Calculated properties

Formula & Space group & Functional & Result \\
\hline
Y$_3$SnSe$_2$ & Immm & r2SCAN+rVV10 & plasma frequency 3.80 eV; rms Fermi velocity 7.10 ×10⁵ m/s; resistivity times mean free path 24.5 ×10⁻¹⁶ Ω m²; lowest plasma frequency 3.62 eV; highest plasma frequency 4.09 eV; resistivity times mean free path along best axis 22.4 ×10⁻¹⁶ Ω m² \\
Mg$_4$IrPdIn$_2$ & P-6m2 & r2SCAN meta-GGA & resistivity times mean free path along worst axis 17.6 ×10⁻¹⁶ Ω m² \\
alpha-Fe$_6$Ga$_5$ & - & r2SCAN meta-GGA & magnetisation 1.20 T; spin polarisation at Fermi level -42 % \\
Nb2Pd3 & I4/mmm & r2SCAN meta-GGA & interband ε2 (3 eV) 15; interband ε2 (5 eV) 9.9 \\
cerium formate & R3m & r2SCAN+U & mean Bader charge (Ce) 2.33 e; mean Bader charge (H) 0.12 e; mean Bader charge (C) 1.68 e; mean Bader charge (O) -1.29 e \\
Mg$_8$PdBi$_2$ & C2/m & r2SCAN meta-GGA & mean Bader charge (Mg) 1.13 e; mean Bader charge (Pd) -4.25 e; mean Bader charge (Bi) -2.38 e \\
Sr3BiRhO6 & R-3c & r2SCAN meta-GGA & mean Bader charge (Sr) 1.59 e; mean Bader charge (Bi) 1.68 e; mean Bader charge (Rh) 1.22 e; mean Bader charge (O) -1.28 e \\
ordered CaAuGa$_{0.5}$Al$_{1.5}$ & Cm & r2SCAN meta-GGA & elastic constant (C44) 73.7 GPa; elastic constant (C55) 49.5 GPa; elastic constant (C66) 41.6 GPa; elastic constant (C15) 0.5 GPa; elastic constant (C25) 1.4 GPa; elastic constant (C35) 0.8 GPa \\
Rb2Hg(CO3)2 & C2/m & r2SCAN meta-GGA & electron density of states mass 1.8 m_e; effective density of conduction states at 300 K 6.2e+19 per cm³; distance to the next conduction band 3.01 eV; hole mass 1.7 m_e; hole density of states mass 6.4 m_e; effective density of valence states at 300 K 4.1e+20 per cm³ \\
Sr$_2$Ni$_4$InAs$_3$ & P-4m2 & r2SCAN meta-GGA & plasma frequency 4.14 eV; rms Fermi velocity 4.16 ×10⁵ m/s; resistivity times mean free path 12.5 ×10⁻¹⁶ Ω m²; lowest plasma frequency 3.40 eV; highest plasma frequency 4.46 eV; resistivity times mean free path along best axis 10.8 ×10⁻¹⁶ Ω m² \\
Ti3VCo4 & P4/mmm & r2SCAN meta-GGA & magnetisation 0.53 T; spin polarisation at Fermi level 65 % \\
Ba2MgGa2As4 & C2/m & r2SCAN+rVV10 & electron effective mass 0.33 m_e \\
CsRbAgCl4 & Cmcm & r2SCAN+rVV10 & nearest neighbours (Ag–Cl) 2.52 Å; nearest neighbours (Rb–Cl) 3.34 Å; nearest neighbours (Cs–Cl) 3.35 Å \\
Cs$_2$Zn$_3$PuF$_{12}$ & R-3m & HSE06 hybrid DFT & calculated band gap 2.96 eV \\
BaCu2Si & Cmcm & r2SCAN meta-GGA & mean interband ε2 from 800 to 2500 nm 22 \\
SrAg$_2$TeSe & P3m1 & r2SCAN+SOC & valence spin splitting 0.00 meV; conduction spin splitting 0.00 meV \\
K$_2$Sr$_3$Mn$_2$(P$_2$O$_7$)$_3$ & P2$_1$ & HSE06 hybrid DFT & calculated band gap 5.51 eV \\
Ce$_3$ZnS$_6$ & Cmc2$_1$ & r2SCAN meta-GGA & electrons per atom (filled shells, Ce 5d) 1.8; electrons per atom (filled shells, Ce 4f) 1.1; band centre from the Fermi level (filled shells, Ce 4f) -0.69 eV; electrons per atom (filled shells, Zn 3d) 10; band centre from the Fermi level (filled shells, Zn 3d) -6.81 eV; electrons per atom (filled shells, S 3p) 4.7 \\
Ag$_3$CuF$_6$ & P2$_1$/c & r2SCAN meta-GGA & shear modulus 11.0 GPa; Young's modulus 31.4 GPa; Poisson ratio 0.43; density 6.21 g/cm³; hydrostatic bulk modulus 75.4 GPa; universal anisotropy index 1.6 \\
Co$_2$GaGe & P4/mmm & r2SCAN meta-GGA & magnetisation 0.36 T; spin polarisation at Fermi level 26 % \\
Cr(SeO3)2 & P21/c & r2SCAN+U & electron mass (at 24° from [101]) 1.8 m_e; electron mass (along b) 2.2 m_e; electron mass (at 11° from [10−1]) 22 m_e \\
PtSiSb & Pbca & r2SCAN shifted to the HSE06 gap & refractive index at 589 nm (along a) 4.82; refractive index at 589 nm (along b) 5.02; refractive index at 589 nm (along c) 5.98 \\
Ba$_2$AgRhO$_6$ & I4/m & r2SCAN meta-GGA & states at the Fermi level 0.20 per eV per atom \\
K2CeScSe4 & P2/m & r2SCAN+rVV10 shifted to the HSE06 gap & refractive index at long wavelengths 2.15; electronic permittivity 4.63; refractive index at 589 nm 2.24; birefringence at long wavelengths 0.132; birefringence at 589 nm 0.166; onset of direct absorption at 1 per μm 2.68 eV \\